DFT results

formula & theory & P-F bond length in the transition state (breaking bond) [Å] & magnitude of the imaginary vibrational wavenumber at the saddle point, slab kept rigid [1/cm] & q$_{Bader}$(ads) at the TS [e] & zero-point energy correction to the forward activation energy [eV] \\
\hline
F-transfer step from adsorbed PF$_{2}$ to the Ir(111) surface, PF$_{2}$* → PF* + F* & rev-vdW-DF2 & 2.11 & 246 & -0.16 & -0.04 \\
elementary step PF$_{2}$* → PF* + F* at the Al/Ni-terminated (110) surface of NiAl & rev-vdW-DF2 & 1.72 & 60 & -0.71 & -0.01 \\
the reaction PFO* → PO* + F* on Mo(110) & rev-vdW-DF2 & 1.93 & 65 & -1.22 & -0.05 \\
F-transfer step from adsorbed PF$_{2}$ to the Rh(211) surface, PF$_{2}$* → PF* + F* & rev-vdW-DF2 & 2.10 & 172 & -0.31 & -0.04 \\